Cu1 Eu1 F1 S1 [#129] by r2SCAN -> highest spin magnetic moment among all atomic sites 6.563 Bohr magnetons
Cl4 Mg1 Mn1 [#10] by PBEsol -> highest spin magnetic moment among all atomic sites 4.323 Bohr magnetons
As1 Ir1 O6 Rb1 [#149] by PBEsol+SOC -> highest spin magnetic moment among all atomic sites 0.456 Bohr magnetons, largest magnitude of the atomic orbital moment μL 0.116 Bohr magnetons
Fe1 Mg2 O6 Ru1 [#146], R3 order with 23% unlike pairs by MGGAC (remark: doubtful) -> highest spin magnetic moment among all atomic sites 4.203 Bohr magnetons
C10H14N4NiO10 [#2], at 6 GPa by HSE06 -> highest spin magnetic moment among all atomic sites 1.741 Bohr magnetons
Ag1 Br6 K2 Mn1 [#12], spins alternating (010) planes by PBEsol -> highest spin magnetic moment among all atomic sites 3.726 Bohr magnetons, ΔE vs. FM start 80.67 meV per Mn atom
Ba2 Mn1 O6 Pb1 [#164], spins up-up-down by PBEsol -> highest spin magnetic moment among all atomic sites 2.682 Bohr magnetons
Cd1 Mn3 Se2 Te2 [#160], at 1 GPa by r2SCAN (remark: not the ground state) -> highest spin magnetic moment among all atomic sites 4.449 Bohr magnetons